Simulation summary

Mo Σ11(113) GB + C_i (site 1) + S_i (site 3) + Mo vacancy (loose site); DFT-r2SCAN; segregation energy per defect: -1.15 eV; boundary energy: 1.84 J/m²; excess volume: 1.09 Å; specific resistance: 1.033 fΩ m²
S substituting for Si in atomic layer 1 of the interface between amorphous Ti0.50Si0.50 and Si (site 3, coordinated by 4 Ti and 3 Si, sample 26); PET-MAD (a learned potential, unrelaxed); segregation energy from the bulk: -1.19 eV
Ru (11-23) grain boundary (structure 2) with F at interstitial site 1; PET-MAD (a learned potential); segregation energy per defect: -2.20 eV; boundary energy: 0.531 J/m²; excess volume: 0.505 Å
chemisorbed oxygen on Ru(0001) with -2.5% lattice strain; the mean of r2SCAN and BEEF-vdW; O adsorption energy at 1/4 ML: -2.70 eV; O adsorption energy from 1/4 to 1/2 ML: -2.16 eV; O adsorption energy from 1/2 to 1 ML: -1.46 eV; change in work function at 1/4 ML: 0.26 eV; energy of swapping the top two layers under oxygen: 0.00 eV/atom
In_Ge on the film side of the a-Ti0.50(Si,Ge)0.50/Si0.5Ge0.5 contact (sample 4, site 9, neighbors: 5 Ti + 1 Ge + 2 Si); PET-MAD (a learned potential, unrelaxed); segregation energy from the bulk: 0.104 eV
C hopping along C(for Si³⁺)-C(for O)-Si³⁺ at a Si(110)/SiO2 interface, model H (across 38: Si-O-Si 162°); PET-MAD (a learned potential); energy change in the hop: -0.568 eV; migration barrier: 0.703 eV
In substituting for Si in atomic layer 1 of the interface between amorphous Ti0.50Si0.50 and Si (site 1, coordinated by 3 Ti and 3 Si, sample 11); r2SCAN (unrelaxed); segregation energy from the bulk: -1.26 eV; shift of the electron barrier: 0.0207 eV
oxygen on the (0001) face of titanium with a layer of tungsten just beneath the top atomic layer; PET-MAD (a learned potential); O adsorption energy at 1/4 ML: -6.95 eV; O adsorption energy from 1/4 to 1/2 ML: -6.56 eV; O adsorption energy from 1/2 to 1 ML: -6.40 eV; upright O vibration at 1/4 ML: 476 cm⁻¹